Simulation summary

crystal  symmetry  case  theory  remark  result
VReSi4  -  (100) film, about 8 Å thick ({001} on the underlying tetragonal axes)  DFT (PBEsol)  -  electron work function 4.50 eV
trigonal titanium indium nitride (Ti2InN3)  P-3m1  -  DFT (PBEsol)  -  lattice parameter a 3.067 angstrom; c 7.667 angstrom
In2SeS  P63mc  -  PBE+D3(BJ)  -  CBM effective mass 0.11 m0
rhombohedral Ta3Nb3CP5  R32  -  DFT (PBE)  doubtful: the cell and its end members may not have kept one structure  alloy formation enthalpy from the P-6m2 parent compounds TaNbC2 and TaNbP2 48.10 meV/atom